Compound; Symmetry; Case; Functional; Calculated energy gap [eV]
Cu2ScGaO4; P-3m1; -; hybrid DFT (HSE06); 2.53
Mg3Zn2Cd3Te8; Pm; -; HSE06@PBE; 1.90
Cs2Sc2SO3; R-3m; -; hybrid DFT (HSE06); 4.05
Fe2In2CSe; P4mm; -1.6% equibiaxial strain in (001); DFT (LDA); 0.00